Calculated properties

CoNi3 (11-20) surface (space group P-6m2, No. 187), 4.9-Å-thick slab; HSE (remark: doubtful: the cells may be in different spin or electronic states, so their differences needn't come from the stated change); mean density of states in a window of roughly ±0.2 eV centred on EF: 0.284 states/eV per atom; spin polarization near the Fermi level: 1.11 %; max. atomic spin moment ms: 2.177 Bohr magnetons
corundum-type vanadium sesquioxide (11-20) surface, 9.5-Å-thick slab; vdW-DF; mean density of states in a window of roughly ±0.2 eV centred on EF: 0.653 states/eV per atom; spin polarization near the Fermi level: 85.16 %; max. atomic spin moment ms: 2.081 Bohr magnetons
BaPdIn (space group C2/m, No. 12); GGA-PBEsol; mean density of states in a window of roughly ±0.2 eV centred on EF: 0.652 states/eV per atom
V5Mo2 (space group C2/m, No. 12); r²SCAN+SOC; mean density of states in a window of roughly ±0.2 eV centred on EF: 1.147 states/eV per atom
SnGe3 (010) surface (space group Pmm2, No. 25), film thickness: 13.7 Å, termination: H; GGA-PBEsol; mean density of states in a window of roughly ±0.2 eV centred on EF: 0.033 states/eV per atom; excess energy per unit surface area vs. the bulk and free H2 molecules: 0.341 J/m2
Pd2Cu7 (11-20) surface (space group P-31m, No. 162), 6.8-Å-thick slab; r²SCAN+SOC; mean density of states in a window of roughly ±0.2 eV centred on EF: 0.386 states/eV per atom
MgRh3In2 (10-10) surface (space group P-3m1, No. 164), 11.6-Å-thick slab; LDA; mean density of states in a window of roughly ±0.2 eV centred on EF: 0.427 states/eV per atom
Sc6FeSe2 (space group P-62m), (10-10) surface, 19.0 Å film; HISS (remark: doubtful: the cells may differ in a second way, such as a distortion that only some of them made, so their differences needn't come from the stated change); mean density of states in a window of roughly ±0.2 eV centred on EF: 0.545 states/eV per atom
ZrNiAl (space group P-62m), (10-10) surface, 5.9 Å film; r²SCAN; mean density of states in a window of roughly ±0.2 eV centred on EF: 0.777 states/eV per atom
BaIn (001) surface (space group Cmcm, No. 63), 8.2-Å-thick slab; GGA-PBEsol; mean density of states in a window of roughly ±0.2 eV centred on EF: 0.739 states/eV per atom
Zr2TiRuN4 (010) surface (space group P21/m, No. 11), 8.0-Å-thick slab; EV93; mean density of states in a window of roughly ±0.2 eV centred on EF: 0.361 states/eV per atom
La2Ni2Ga (100) surface (space group P4/mbm, No. 127), 3.6-Å-thick slab; r²SCAN (remark: doubtful); mean density of states in a window of roughly ±0.2 eV centred on EF: 0.658 states/eV per atom
TaSn3S8 (space group C2/m), sheet, 1 layer; optPBE-vdW; mean density of states in a window of roughly ±0.2 eV centred on EF: 0.163 states/eV per atom
LaNiAl4Ge2 (space group R-3m); LDA; mean density of states in a window of roughly ±0.2 eV centred on EF: 0.241 states/eV per atom
Ca6Pt5Au (001) surface (space group Immm, No. 71), 22.0-Å-thick slab; HSE; mean density of states in a window of roughly ±0.2 eV centred on EF: 0.164 states/eV per atom
V2MoGe6 (001) surface (space group C222, No. 21), 19.7-Å-thick slab; GGA-PBEsol; mean density of states in a window of roughly ±0.2 eV centred on EF: 0.640 states/eV per atom; spin polarization near the Fermi level: -3.07 %; max. atomic spin moment ms: 1.224 Bohr magnetons
La3IrNi2Zn3 (10-10) surface (space group P-62m, No. 189), 18.5-Å-thick slab; HSE; mean density of states in a window of roughly ±0.2 eV centred on EF: 0.557 states/eV per atom
NiAuSn4 (010) surface (space group P21/c, No. 14), 12.7-Å-thick slab; GAM; mean density of states in a window of roughly ±0.2 eV centred on EF: 0.493 states/eV per atom
PtAuAg2 (space group Pmm2, No. 25); HSE; mean density of states in a window of roughly ±0.2 eV centred on EF: 0.272 states/eV per atom; average band velocity magnitude at EF: 10.24 10⁵ m/s
MgNi3 (space group P63/mmc), (0001) surface, 8.2 Å film; HSE; mean density of states in a window of roughly ±0.2 eV centred on EF: 0.263 states/eV per atom; spin polarization near the Fermi level: -7.35 %; max. atomic spin moment ms: 0.997 Bohr magnetons
Pd4Ni, (001) film, slab thickness ca. 9 Å, Miller indices {100} in the underlying cubic lattice, Li substitution at the outermost Pd positions; LDA; mean density of states in a window of roughly ±0.2 eV centred on EF: 1.051 states/eV per atom; spin polarization near the Fermi level: -48.87 %; max. atomic spin moment ms: 0.475 Bohr magnetons
AlGeTe3 (space group Cmc21, No. 36); r²SCAN+rVV10; mean density of states in a window of roughly ±0.2 eV centred on EF: 0.434 states/eV per atom
Ti5MoCu2 (100) surface (space group I4/mmm, No. 139), 11.1-Å-thick slab; WC; mean density of states in a window of roughly ±0.2 eV centred on EF: 1.503 states/eV per atom
Ag4Cu (001) surface (space group C2/c, No. 15), 4.6-Å-thick slab; GGA-PBEsol (remark: doubtful); mean density of states in a window of roughly ±0.2 eV centred on EF: 0.263 states/eV per atom
RbO8 (100) surface (space group C2/m, No. 12), 7.0-Å-thick slab; r²SCAN; mean density of states in a window of roughly ±0.2 eV centred on EF: 0.377 states/eV per atom
Pt2CuIn4 (space group R-3m), (11-20) surface, 10.7 Å film; HSE; mean density of states in a window of roughly ±0.2 eV centred on EF: 0.381 states/eV per atom
GdRu2B2 (010) surface (space group Fddd, No. 70), 4.4-Å-thick slab; HSE; mean density of states in a window of roughly ±0.2 eV centred on EF: 0.467 states/eV per atom; spin polarization near the Fermi level: 2.57 %; max. atomic spin moment ms: 7.063 Bohr magnetons
Mg6RhAg2 (space group P-3m1, No. 164); HSE; mean density of states in a window of roughly ±0.2 eV centred on EF: 0.329 states/eV per atom
SrPt2InSb (010) surface (space group P21/m, No. 11), 9.0-Å-thick slab; r²SCAN+SOC; mean density of states in a window of roughly ±0.2 eV centred on EF: 0.481 states/eV per atom
CaNiCN, (100) film, thickness t ≈ 9 Å (ordered-cell indices); MS-B86bl; mean density of states in a window of roughly ±0.2 eV centred on EF: 0.439 states/eV per atom
Hf4GaSnN2 (11-20) surface (space group P-6m2, No. 187), 8.0-Å-thick slab; r²SCAN; mean density of states in a window of roughly ±0.2 eV centred on EF: 0.388 states/eV per atom
NiNbGe2 (101) surface (space group P4/nmm, No. 129), 10.1-Å-thick slab; HSE; mean density of states in a window of roughly ±0.2 eV centred on EF: 0.344 states/eV per atom; spin polarization near the Fermi level: 7.91 %; max. atomic spin moment ms: 0.617 Bohr magnetons